Calculated properties

amorphous Ga-Zn-O with Ga:Zn = 1:1, O atom (bonded to 2 Ga and 2 Zn; to 1 Ga and 2 Zn without the defect; 2.84 Å from the defect) at an O vacancy holding one H (charge +1; as H on metal; the missing O was bonded to 3 Ga; nearest metals Ga at 1.9 Å, Ga at 2.4 Å, Ga at 2.8 Å, Zn at 2.9 Å and Zn at 3.4 Å) | r2SCAN (remark: such values missed their lab check; a learned potential made the glass; the sign means little, as η is near 1) | NQCC C_Q for ¹⁷O 1.30 MHz | electric field gradient asymmetry parameter 0.93
adsorbed S atom on the Nb(110) surface, S coverage 1.6 atoms/nm², lowest-energy site | rev-vdW-DF2 | ν_min(S) (lowest of 3 modes, fixed host) 82 1/cm | second lowest of the three S normal-mode frequencies in a rigid host 261 1/cm | frequency ν of the stiffest of the three localized S modes with the host held fixed 306 1/cm
wet-etch step in which HCl in water breaks the Hf-O bond of the HfO2 cluster model HfF3-OHf(OH)3, pathway with the new ligand coordinating to the metal first, 3 additional explicit waters, preformed etchant complex at 1 mol/L | PBE0-D3(BJ)/SMD//B3LYP-D4 (remark: this method missed its lab check; the change with temperature is unreliable; the metal has fewer neighbors than in many solids, so may react far more easily than its film; the metal may hold too few waters; ωB97M-V's barriers on metals are below measured ones; forms with a further bridge, which can be much lower, were left out) | log₁₀(k_TST/s⁻¹) per bond (80 °C, [preassociated etchant] = 1 M) 4.2
amorphous In-Zn-O with In:Zn = 1:3, H atom (neighbours Zn at 1.61 Å (which has 3 O), Zn at 2.04 Å (4 O), In at 2.31 Å (5 O); nearest O at 2.66 and 2.80 Å) at an O vacancy holding one H (charge +1; as H on metal; the missing O was bonded to 1 In and 3 Zn; nearest metals Zn at 1.7 Å, Zn at 2.2 Å, In at 2.2 Å, Zn at 2.5 Å and Zn at 3.2 Å) | r2SCAN (remark: such values missed their lab check, which had only other elements; a learned potential made the glass) | nuclear quadrupole coupling constant C_Q of ²H 0.059 MHz | electric field gradient asymmetry parameter 0.25
4H-SiC(0001), with one H on each top Si atom, after replacing 12.2 H per nm² by I, 0.98 nm² cell | r²SCAN+rVV10 (remark: a rebuilt layer, which a real surface needn't reach; from a provisional projection; on the hexagonally stacked one of this polytype's two terraces) | average I–Si ICOHP of added I bonded to 1 Si -4.48 eV | mean iodine–silicon bond order (ICOBI) for added iodine bound to 1 Si 0.78
transition state of the gas-phase protolysis WH2Cp2 + (CH3)3CNH2 → WH((CH3)3CNH)Cp2 + H2, singlet PES | ωB97X-D3(BJ) | breaking W–H bond length 2.49 Å | bond order (Mayer) of the W–H bond undergoing cleavage 0.72 | breaking H–N bond length 1.06 Å | bond order (Mayer) of the H–N bond undergoing cleavage 0.78 | W···N separation in the nascent bond 2.23 Å | W–N Mayer bond order (forming bond) 0.45
amorphous In-Ga-O with In:Ga = 2:1, Ga atom (bonded to 5 O; 2.36 Å from the defect) at an O vacancy with one H 4.1 Å away (charge -1; as H on metal; the missing O was bonded to 1 In and 2 Ga; the metals nearest to the vacant site are In at 1.6 Å, In at 1.6 Å, In at 2.9 Å, In at 3.2 Å and Ga at 3.5 Å) | r2SCAN (remark: not checked against measurements; a learned potential made the glass; metals trap two of the electrons, and in HSE06 such forms are almost never as stable as charge +1; without the cell's charged background, about 0.2 eV higher per unit of positive charge; with the core hole its sign may differ) | initial-state ΔBE(Ga 1s) vs. the Ga mean in the defect-free film -0.51 eV | defect-induced initial-state shift in the Ga 1s binding energy of the same atom -0.49 eV
a-In–Ga–Zn–O with cation ratio In:Ga:Zn = 1:4:1, Ga atom (bonded to 4 O at 1.83 to 1.88 Å), pristine, quenched model 8 | HSE06 on r²SCAN geometries (remark: such values missed their lab check; a learned potential made the glass) | C_Q(⁷¹Ga) -17.4 MHz